Task: estimate the r2SCAN+rVV10 result for the reaction B-N + CH3OH → B-OCH3 + H-N of one molecule with one B-N bond in SiBCN glass (H atomic fraction 8%, model stoichiometry Si28B24N54C8H10) (at one 1.47 Å bond picked for a low product, with the attacked B bonded to 3 N, and the leaving N to 3 B at angles of 96° and 118° to the bond, before the molecule comes) (remark: the glass is a bond-switching model).
Answer: attacked-B Bader charge 2.28 e and q_Bader(leaving N) -2.25 e

Q: What does r2SCAN+rVV10 give for the reaction B-O + HBr → B-Br + H-O of one molecule with one B-O bond in borophosphosilicate glass with a 3:2:14 molar ratio of boron to phosphorus to silicon (model composition Si28B6P4O75) (at one 1.38 Å bond picked as typical, with the attacked B bonded to 3 O, and the leaving O to 1 B and 1 P at an angle of 142° to the bond, at the transition state) (remark: the glass is a bond-switching model; a higher saddle may lie on the way)?
A: The attacked-B Bader charge is 2.36 e, the q_Bader(leaving O) is -1.51 e, the q_Bader(Br of the molecule) is -0.59 e and the atoms-in-molecules (AIM) net charge of the transferred hydrogen is 0.62 e.

Task: estimate the r2SCAN+rVV10 result for the reaction B-O + HCl → B-Cl + H-O of one molecule with one B-O bond in B-doped silica glass with B/Si = 4/15 (simulated as Si30B8O72) (at one 1.37 Å bond picked for a low transition state, with the attacked B bonded to 3 O, and the leaving O to 1 B and 1 Si at an angle of 130° to the bond, at the transition state) (remark: the glass is a bond-switching model; the attacked bond doesn't fully break).
Answer: attacked-B Bader charge 2.38 e, q_Bader(leaving O) -1.56 e, q_Bader(Cl of the molecule) -0.65 e and atoms-in-molecules (AIM) net charge of the transferred hydrogen 0.63 e